First-principles data

Within r2SCAN meta-GGA, Cl bound to the C vacancy in TiC (No. 225) (Cl coordinated by 6 Ti and 12 C) is found to have a ħω_min of the three Cl normal modes (frozen host) of 45 meV, a ħω_2 of Cl in the frozen host (ω<sub>1</sub> ≤ ω<sub>2</sub> ≤ ω<sub>3</sub>) of 45 meV and an energy of the highest of the three local vibrational modes of Cl in a frozen host lattice of 45 meV.

Within r2SCAN meta-GGA, diffusion of interstitial chlorine in TaSi<sub>2</sub> (No. 180) (highest-energy transition state of 3D migration, Cl with 5 Ta and 6 Si neighbors, host Si off-site) is found to have a ħω_min of the three Cl normal modes (frozen host) of 24 meV, a ħω_2 of Cl in the frozen host (ω<sub>1</sub> ≤ ω<sub>2</sub> ≤ ω<sub>3</sub>) of 28 meV and an energy of the highest of the three local vibrational modes of Cl in a frozen host lattice of 38 meV.

Within r2SCAN meta-GGA, Cl bound to the C vacancy in HfC (No. 225) (Cl coordinated by 6 Hf) is found to have a ħω_min of the three Cl normal modes (frozen host) of 43 meV, a ħω_2 of Cl in the frozen host (ω<sub>1</sub> ≤ ω<sub>2</sub> ≤ ω<sub>3</sub>) of 43 meV and an energy of the highest of the three local vibrational modes of Cl in a frozen host lattice of 43 meV.